Task: estimate the r²SCAN result for Cd2ZnSe3 (space group I-4m2) (+2% biaxial strain in the (001) plane).
Answer: ε⊥ (normal to the (001) plane) -2.755 %